Formula & Symmetry & System & Theory & Remark & Result & observed \\
\hline
LaPdTl & P31m & neutral N interstitial, 27-atom cell & r²SCAN & - & density of states within about 0.4 eV of the Fermi level 0.610 states/eV per atom & - \\
PtCu2Al & P4/mmm & neutral Cu vacancy, 32-atom cell & r²SCAN & - & density of states within about 0.4 eV of the Fermi level 0.345 states/eV per atom & - \\
ScTe & No. 194 & chlorine substitutional on tellurium (site 2 of 2), 1/16 substitution & r²SCAN & - & density of states within about 0.4 eV of the Fermi level 0.692 states/eV per atom & - \\
Hf5Te8 & No. 12 & - & GGA-PBEsol & - & density of states within about 0.4 eV of the Fermi level 0.455 states/eV per atom & - \\
corundum-type V2O3 & R-3c & - & TM & - & density of states within about 0.4 eV of the Fermi level 0.585 states/eV per atom; spin polarisation near the Fermi level 75.28 %; largest spin moment on one atom 1.857 μB & ordered moment = 1.2 μB (for V) \\
TiAl7 & No. 12 & niobium substitutional on titanium, 1/9 substitution & r²SCAN & doubtful & density of states within about 0.4 eV of the Fermi level 0.459 states/eV per atom & - \\
WAl5 & No. 182 & platinum substitutional on aluminum (site 3 of 3), 1/30 substitution & r2SCAN+SOC & - & density of states within about 0.4 eV of the Fermi level 0.228 states/eV per atom & - \\
Cr2Ir3B5 & No. 44 & neutral iridium on the chromium site, supercell size: 50 atoms & r²SCAN & - & density of states within about 0.4 eV of the Fermi level 0.469 states/eV per atom & - \\
HfTiSe2Te2 & No. 156 & phosphorus substitutional on tellurium (site 2 of 4), 1/12 substitution & r2SCAN+D3(BJ) & - & density of states within about 0.4 eV of the Fermi level 0.292 states/eV per atom & - \\
Cu2AlTeSe2 & No. 8 & - & r²SCAN & - & density of states within about 0.4 eV of the Fermi level 0.542 states/eV per atom & - \\
Pt3In7 & No. 229 & copper substitutional on indium (4-fold site), 1/28 substitution & HSE & - & density of states within about 0.4 eV of the Fermi level 0.233 states/eV per atom & - \\
TaPt6Al & No. 123 & neutral missing aluminum atom, supercell size: 32 atoms & GGA-PBEsol & - & density of states within about 0.4 eV of the Fermi level 0.431 states/eV per atom & - \\
TiMo3S6Se2 & Pmm2 & neutral S vacancy (next to 2 Mo and 1 Ti), 24-atom cell & mBEEF & - & density of states within about 0.4 eV of the Fermi level 0.206 states/eV per atom & - \\
AgSn4Sb5 & No. 139 & neutral silver on the tin site (site 1 of 2), supercell size: 50 atoms & rSCAN & - & density of states within about 0.4 eV of the Fermi level 0.462 states/eV per atom & - \\
Sr2Pd3AuGa4 & P-4m2 & neutral Au interstitial, 30-atom cell & MVS & - & density of states within about 0.4 eV of the Fermi level 0.450 states/eV per atom & - \\
Y2CoNi3Si4 & P-4m2 & - & optPBE-vdW & doubtful: the average over energy may be far from the value at the Fermi level itself, and can even change the other way & density of states within about 0.4 eV of the Fermi level 0.544 states/eV per atom & - \\
La3Bi2Te & P-3m1 & neutral Te vacancy, 24-atom cell & HSE & - & density of states within about 0.4 eV of the Fermi level 0.379 states/eV per atom & - \\
La3AgAl3Ge2 & No. 157 & neutral silver on the aluminum site, supercell size: 27 atoms & r²SCAN & - & density of states within about 0.4 eV of the Fermi level 0.440 states/eV per atom & - \\
Fe2GaAl & No. 225 & neutral iron on the aluminum site, supercell size: 32 atoms & HSE & doubtful: the cells may be in different spin or electronic states, so their differences needn't come from the stated change & density of states within about 0.4 eV of the Fermi level 0.294 states/eV per atom; spin polarisation near the Fermi level -27.41 %; net spin moment of the cell 40.88 μB; largest spin moment on one atom 3.161 μB & - \\
Ba6PtAu2P & No. 146 & neutral gold on the phosphorus site, supercell size: 40 atoms & HSE & - & density of states within about 0.4 eV of the Fermi level 0.593 states/eV per atom & - \\
TiMo3Se7Te & No. 1 & - & GFN1-xTB (tight binding) & doubtful: it relaxed to a cell whose proportions differ from the given one's by over 8% & density of states within about 0.4 eV of the Fermi level 0.503 states/eV per atom & - \\
Zr4Ru & No. 87 & neutral missing ruthenium atom, supercell size: 25 atoms & HSE & - & density of states within about 0.4 eV of the Fermi level 0.854 states/eV per atom & - \\
Co2AuAgSn4 & No. 10 & - & GGA-PBEsol & - & density of states within about 0.4 eV of the Fermi level 0.628 states/eV per atom & - \\
L12 TiPt3 & No. 221 & palladium substitutional on platinum, 1/24 substitution & r²SCAN & - & density of states within about 0.4 eV of the Fermi level 0.628 states/eV per atom & - \\